Computed values

WRuO4 (Cmmm, orthorhombic), -1% biaxial strain in the (010) plane by r2SCAN => density of states within about 0.2 eV of the Fermi energy 0.407 states/eV per atom